Formula; Space group; System; Method; Result
(112̄0) hexagonal TaCu₂ surface; No. 191; -; r2SCAN; E_vac − E_F 5.1 eV
tetragonal Fe₈Al; No. 139; -; r2SCAN; cell volume per atom 12 Å³ per atom
rhombohedral SbSiTe₃; No. 148; -; r2SCAN+rVV10; ΔE_f -0.1 eV per atom
(103) tetragonal Ba₂LaCu₂TaO₈ surface; No. 123; -; r2SCAN; valence band maximum below the vacuum level 4.9 eV
stillwellite-type strontium borophosphate; -; -; G0W0 from r2SCAN; "lowest direct QP gap from one-shot GW starting from r2SCAN 8.95 eV; energy difference between the lowest direct and fundamental quasiparticle gaps (G₀W₀, r²SCAN starting point) 0.00 eV"
(310) CsCl-type titanium aluminide surface; -; -; r2SCAN; γ_surf 1.8 J/m2
YSb3Te6; P21/m; -; HSE06; calculated energy gap 0.7 eV
tetragonal Nb₃Al₂; No. 139; -; r2SCAN; "crystal density 6.45 g/cm^3; energy above the lowest-energy combination of other phases 146 meV per atom; cohesive energy 5.52 eV per atom; Fermi-level density of states 0.82 per eV per atom"
orthorhombic Li₂MgSiS₄; No. 31; -; HSE06; net magnetic moment μ 0.0 μB/atom
Mg2CoCr3S8; R-3m; (02-21) surface; r2SCAN; valence band maximum below the vacuum level 5.7 eV
Nowotny–Juza lithium zinc phosphide; -; -; r2SCAN; "shear modulus 57 GPa; E-modulus 135 GPa"
InNbO3; R-3; -; r2SCAN; net magnetic moment μ 0.0 μB/atom
Zn2SnS4; I-4; -; r2SCAN; net magnetic moment μ 0.0 μB/atom
tetragonal FePt₂N; No. 129; -; r2SCAN; cell volume per atom 13 Å³ per atom
Mg2HgTe3; Cc; (33-1) surface; r2SCAN; γ_surf 0.3 J/m2
Fe3PtN; Pm-3m; -; r2SCAN; calculated energy gap 0.0 eV